DFT results

Q: What does PBEsol give for TiCo2 (Fd-3m) (on the lattice of ZrCo2)?
A: The ⟨d_NN⟩ is 2.543 angstrom and the mean Ti-site bond distance (CN = 16) is 2.852 angstrom.

Q: What does PBEsol give for CoNi4Si10 (I4/mmm) (-3% uniaxial strain along [100], other dimensions held)?
A: The ⟨d_NN⟩ is 2.283 angstrom, the shortest Si nearest-neighbour distance is 2.270 angstrom and the longest Si bond length in the first coordination shell is 2.730 angstrom.